Computed values

Crystal, Space group, System, Theory, Remark, Result
Ruddlesden-Popper barium orthostannate, I4/mmm, "rubidium replacing barium (Rb_Ba), sublattice concentration 1/10", r2SCAN, -, M_tot per cell 1 μ_B; highest spin magnetic moment among all atomic sites 0.121 μ_B
Ta3WRu2, -, "slab model of the (101) surface, around 9 Å thick, {310} surface in the parent cubic setting", optB88-vdW, -, work function Φ 4.57 eV
RbScTe2, P6_3/mmc, -, r2SCAN+D3(BJ), -, electron band mass 0.65 m_e
(001) TlZnCl3 surface, C2/m, t_film = 14.6 Å, HSE06, doubtful: the cell may not be fully relaxed, ionization energy 7.83 eV